formula & symmetry & method & static permittivity & observed \\
\hline
Ca2AgBiS4 & Fmm2 & r²SCAN & 46 & - \\
Nb$_{2}$FePtSn$_{2}$ & I-42d & r²SCAN & 38 & - \\
Sn2(PO4)Cl & Ama2 & r²SCAN & 24 & - \\
aluminum orthoniobate & P2/c & r²SCAN & 22 & AlNbO4 (C2/m): static permittivity = 12 (ceramic, at microwave frequency) \\
Sr$_{2}$Ca$_{2}$BiSbO & I4mm & r2SCAN and r2SCAN+rVV10 & 18 & - \\
CaLaGa$_{3}$S$_{7}$ & P2$_{1}$ & r²SCAN & 12 & - \\
Ca$_{2}$V(HPO$_{4}$)$_{2}$(PO$_{4}$)·H$_{2}$O & C2/c & r2SCAN+U and HSE06 & 9 & - \\
V2O3 & P-1 & r2SCAN+U and HSE06 & 15 & - \\
ZnGaAlTe$_{4}$ & I-4 & r2SCAN and r2SCAN+rVV10 & 11 & - \\
MnCrF$_{4}$ & P2$_{1}$/c & r2SCAN+U and HSE06 & 7 & - \\
SrPt$_{4}$As$_{6}$ & C2/c & r²SCAN & 26 & - \\
orthorhombic zinc metasilicate pyroxene & - & r²SCAN & 8 & - \\
alpha-cadmium monouranate & - & r²SCAN & 22 & - \\
Ba2Ho(BO3)2Cl & P21/m & r²SCAN & 11 & - \\
Y$_{3}$O$_{2}$F$_{5}$ & Pnma & r²SCAN & 13 & - \\
cubic dicalcium stannide & Fm-3m & r²SCAN & 15 & - \\